- Pt2InSi2 (space group C2/m): r2SCAN 5d-projected local density of states at the Fermi level per eV per platinum atom 0.17, 5s-projected local density of states at the Fermi level per eV per indium atom 0.078, 5p-projected local density of states at the Fermi level per eV per indium atom 0.22, 3p-projected local density of states at the Fermi level per eV per silicon atom 0.15
- Au$_{4}$Y$_{3}$Si$_{4}$ (space group Immm, No. 71): r2SCAN 4d-projected local density of states at the Fermi level per eV per yttrium atom 0.59, 5d-projected local density of states at the Fermi level per eV per gold atom 0.081, 3p-projected local density of states at the Fermi level per eV per silicon atom 0.20
- Sn$_{5}$Co$_{6}$B$_{2}$ (space group P$\bar{6}$2m, No. 189): r2SCAN 3d-projected local density of states at the Fermi level per eV per cobalt atom 0.47, 5s-projected local density of states at the Fermi level per eV per tin atom 0.036, 5p-projected local density of states at the Fermi level per eV per tin atom 0.13, 2p-projected local density of states at the Fermi level per eV per boron atom 0.075
- MoV$_{2}$B$_{2}$ (space group P4/mbm, No. 127): r2SCAN 3d-projected local density of states at the Fermi level per eV per vanadium atom 0.58, 4d-projected local density of states at the Fermi level per eV per molybdenum atom 0.41, 2p-projected local density of states at the Fermi level per eV per boron atom 0.071
- AlFe$_{14}$Si (space group P4/mmm, No. 123): r2SCAN 3d-projected local density of states at the Fermi level per eV per iron atom 0.49, 3p-projected local density of states at the Fermi level per eV per aluminum atom 0.22, 3p-projected local density of states at the Fermi level per eV per silicon atom 0.24
- In$_{4}$CuY$_{5}$ (space group P4/mmm, No. 123): r2SCAN 4d-projected local density of states at the Fermi level per eV per yttrium atom 0.82, 3d-projected local density of states at the Fermi level per eV per copper atom 0.15, 5s-projected local density of states at the Fermi level per eV per indium atom 0.042, 5p-projected local density of states at the Fermi level per eV per indium atom 0.25
- GaPt$_{4}$Sc$_{2}$Ge (space group Amm2, No. 38): r2SCAN 3d-projected local density of states at the Fermi level per eV per scandium atom 0.35, 5d-projected local density of states at the Fermi level per eV per platinum atom 0.14, 4s-projected local density of states at the Fermi level per eV per gallium atom 0.029, 4p-projected local density of states at the Fermi level per eV per gallium atom 0.33, 4s-projected local density of states at the Fermi level per eV per germanium atom 0.028, 4p-projected local density of states at the Fermi level per eV per germanium atom 0.25
- AlYbCsSe$_{3}$ (space group Cmcm, No. 63): r2SCAN+rVV10 5d-projected local density of states at the Fermi level per eV per ytterbium atom 0.007, 4f-projected local density of states at the Fermi level per eV per ytterbium atom 1.54, 3p-projected local density of states at the Fermi level per eV per aluminum atom 0.004, 4p-projected local density of states at the Fermi level per eV per selenium atom 0.007
- W4Fe2C (space group Fd-3m): r2SCAN 5d-projected local density of states at the Fermi level per eV per tungsten atom 0.53, 3d-projected local density of states at the Fermi level per eV per iron atom 0.68, 2p-projected local density of states at the Fermi level per eV per carbon atom 0.095
- A15 IrTi$_{3}$: r2SCAN 3d-projected local density of states at the Fermi level per eV per titanium atom 0.97, 5d-projected local density of states at the Fermi level per eV per iridium atom 0.27
- VZn15 (space group P-6m2): r2SCAN 3d-projected local density of states at the Fermi level per eV per vanadium atom 0.97, 3d-projected local density of states at the Fermi level per eV per zinc atom 0.007
- ScCe$_{2}$Cs$_{2}$S$_{6}$ (space group C2/m, No. 12): r2SCAN+rVV10 5d-projected local density of states at the Fermi level per eV per cerium atom 0.008, 4f-projected local density of states at the Fermi level per eV per cerium atom 5.11, 3d-projected local density of states at the Fermi level per eV per scandium atom 0.009, 3p-projected local density of states at the Fermi level per eV per sulfur atom 0.005
- Pd$_{3}$LaSb$_{2}$ (space group C2/m, No. 12): r2SCAN 5d-projected local density of states at the Fermi level per eV per lanthanum atom 0.52, 4f-projected local density of states at the Fermi level per eV per lanthanum atom 0.076, 4d-projected local density of states at the Fermi level per eV per palladium atom 0.26, 5s-projected local density of states at the Fermi level per eV per antimony atom 0.021, 5p-projected local density of states at the Fermi level per eV per antimony atom 0.38
- Ca3MnTa3N8 (space group R-3m): r2SCAN 3d-projected local density of states at the Fermi level per eV per calcium atom 0.14, 3d-projected local density of states at the Fermi level per eV per manganese atom 0.34, 5d-projected local density of states at the Fermi level per eV per tantalum atom 0.38, 2p-projected local density of states at the Fermi level per eV per nitrogen atom 0.066
- Rh2Cu5 (space group C2/c): r2SCAN 4d-projected local density of states at the Fermi level per eV per rhodium atom 1.90, 3d-projected local density of states at the Fermi level per eV per copper atom 0.28
- hexagonal dinickel silicide: r2SCAN 3d-projected local density of states at the Fermi level per eV per nickel atom 0.62, 3p-projected local density of states at the Fermi level per eV per silicon atom 0.31